First-principles data

Crystal & System & Theory & Remark & Shortest O-Hf bond length between adsorbate and surface [angstrom] & Closest H···O hydrogen-bonding contact from adsorbate O-H to the acceptor O [angstrom] & Largest Δd(O-H) on adsorption [angstrom] \\
\hline
BuOH adsorbed on amorphous HfO2 with 6.7 OH per nm² & coverage 0.84 per nm², intact & r²SCAN+rVV10 & one small patch, and a learned potential made the glass & 2.26 & 1.67 & 0.043 \\